First-principles data

| crystal | symmetry | system | theory | remark | result | lab value |
|---|---|---|---|---|---|---|
| tetragonal GeSi3 | P-4m2, tetragonal | - | PBEsol on HSE06 bands with spin–orbit coupling | doubtful | 300 K electron mobility averaged over x, y and z 1252 cm2/V·s; in-plane (basal) electron mobility at 300 K 1709 cm2/V·s; μe along c at 300 K 337.2 cm2/V·s; electron mobility parallel to the applied stress at 300 K 1709 cm2/V·s; electron mobility μe at 300 K averaged over directions normal to the stress axis 1023 cm2/V·s; directionally averaged hole mobility at 300 K 983.6 cm2/V·s | - |
| rhombohedral ZnO | R3m, rhombohedral | - | PBEsol on HSE06 bands with spin–orbit coupling | - | 300 K electron mobility averaged over x, y and z 368.1 cm2/V·s; μe along c at 300 K 359.0 cm2/V·s; electron mobility parallel to the applied stress at 300 K 359.0 cm2/V·s | ZnO (wurtzite, P63mc): electron mobility 200 cm²/(V s) (bulk), electron mobility 170 cm²/(V s) (single crystal, along c, 300 K, Hall mobility) |
| cubic Zn3MgS4 | P-43m, cubic | - | PBEsol on HSE06 bands with spin–orbit coupling | - | 300 K electron mobility averaged over x, y and z 362.6 cm2/V·s; directionally averaged hole mobility at 300 K 28.88 cm2/V·s | - |
| tetragonal Ga2InP2As | I-4m2, tetragonal | under 3 GPa pressure | PBEsol on HSE06 bands with spin–orbit coupling | - | 300 K electron mobility averaged over x, y and z 2410 cm2/V·s; in-plane (basal) electron mobility at 300 K 2586 cm2/V·s; μe along c at 300 K 2058 cm2/V·s; directionally averaged hole mobility at 300 K 401.6 cm2/V·s; 300 K ab-plane hole mobility μh 441.3 cm2/V·s; hole mobility along the c axis at 300 K 322.1 cm2/V·s | - |
| orthorhombic ZnMgO2 | Cmmm, orthorhombic | ε_biax = +1% in the (001) plane | PBEsol on HSE06 bands with spin–orbit coupling | - | 300 K electron mobility averaged over x, y and z 273.2 cm2/V·s; mean electron mobility in the plane of strain at 300 K 265.9 cm2/V·s; electron mobility μ⊥ (perpendicular to the strained plane, T = 300 K) 287.8 cm2/V·s | - |
| rhombohedral AuBa2N | R-3m, rhombohedral | - | PBEsol on HSE06 bands with spin–orbit coupling | - | 300 K electron mobility averaged over x, y and z 171.0 cm2/V·s; in-plane (basal) electron mobility at 300 K 184.3 cm2/V·s; μe along c at 300 K 144.5 cm2/V·s; directionally averaged hole mobility at 300 K 42.65 cm2/V·s; 300 K ab-plane hole mobility μh 39.71 cm2/V·s; hole mobility along the c axis at 300 K 48.52 cm2/V·s | - |
| hexagonal BeKP | P-6m2, hexagonal | - | PBEsol on HSE06 bands with spin–orbit coupling | - | 300 K electron mobility averaged over x, y and z 75.03 cm2/V·s; in-plane (basal) electron mobility at 300 K 87.37 cm2/V·s; μe along c at 300 K 50.34 cm2/V·s; directionally averaged hole mobility at 300 K 32.28 cm2/V·s; 300 K ab-plane hole mobility μh 47.37 cm2/V·s; hole mobility along the c axis at 300 K 2.102 cm2/V·s | - |
| trigonal BeCaPH | P3m1, trigonal | - | PBEsol on HSE06 bands with spin–orbit coupling | - | 300 K electron mobility averaged over x, y and z 93.19 cm2/V·s; in-plane (basal) electron mobility at 300 K 106.7 cm2/V·s; μe along c at 300 K 66.12 cm2/V·s; directionally averaged hole mobility at 300 K 161.9 cm2/V·s; 300 K ab-plane hole mobility μh 173.8 cm2/V·s; hole mobility along the c axis at 300 K 138.1 cm2/V·s | - |